Computed values

Q: What does LDA give for tantalum substituting for molybdenum (Ta_Mo) (site 1 of 2) in VMo₂TiS₈ (#156) (1 out of 6) (remark: doubtful: it includes the strain energy of another functional's geometry)?
A: The substitution energy E_sub is -0.41 eV.

Task: estimate the r2SCAN+rVV10 result for As substituting for Te (9-fold site) in WSnS2Te2 (Cm) (1 in 12) (remark: doubtful: the cells may differ in a second way, such as a distortion that only some of them made, so their differences needn't come from the stated change).
Answer: substitution energy E_sub 0.09 eV

Q: What does PBEsol give for calcium substituting for silver (CaAg) in Cu₂AgPS₄ (#31) (1 out of 4)?
A: The substitution energy E_sub is -2.20 eV.

Task: estimate the MACE-MPA-0 (machine-learned potential) result for mercury substituting for aluminum (HgAl) in rhombohedral AlLaO₃ (1 out of 14).
Answer: substitution energy E_sub 9.70 eV

Task: estimate the OFR2 result for arsenic substituting for silicon (AsSi) in Ti₆Ge₂Si (#157) (1 out of 6) (remark: doubtful: it includes the strain energy of another functional's geometry).
Answer: substitution energy E_sub -0.66 eV

Task: estimate the PBEsol result for S substituting for Sb in Sr2Ti2Sb2OF2 (I4/mmm) (1 in 8).
Answer: substitution energy E_sub -1.47 eV

Task: estimate the MACE-MPA-0 (machine-learned potential) result for Mg substituting for Zr (6-fold site) in hexagonal ZrO (P-62m) (1 in 18).
Answer: substitution energy E_sub -0.79 eV

Task: estimate the HSE06 result for tin substituting for silver (SnAg) (site 1 of 2) in Ag₃PSe₄ (#31) (1 out of 12).
Answer: substitution energy E_sub 0.65 eV